Computed values

Formula  Symmetry  Case  Functional  Remark  Surface energy σ [J/m²]
anti-CdCl2-type Cs2O  R-3m  (11-20) surface, 8.2 Å film  DFT (r2SCAN)  -  0.2
MnZnO2  P-6m2  (11-20) surface, 7.1 Å film  rigid-ion Morse (force field)  not the ground state  1.0
(010)-oriented β-TaNO surface  P21/c, no. 14  10.1 Å thick film  WC  doubtful: it includes the strain energy of another functional's geometry  3.2
(010)-oriented nickel trialuminide surface  Pnma, no. 62  7.3 Å thick film  DFT (r2SCAN)  doubtful: it includes the strain energy of another functional's geometry  1.7
Mg5ZnO6  P31m  (10-10) surface, 14.9 Å film  MACE-MPA-0+D3(BJ) (machine-learned potential)  -  1.7
(010)-oriented zinc silicate surface  Pbam, no. 55  14.0 Å thick film  PBE+D3(BJ)  doubtful: it includes the strain energy of another functional's geometry  1.3
(11-20)-oriented ZnCd2Se2Te surface  P3m1, no. 156  8.8 Å thick film  DFT (PBE)  -  0.3
FeAlF5  Immm  (100) surface, 5.4 Å film  SevenNet-0 (machine-learned potential)  -  0.6